First-principles data

With PBEsol, we obtain for TiPtAg in I4mm an enthalpy of formation of -0.53 eV/atom.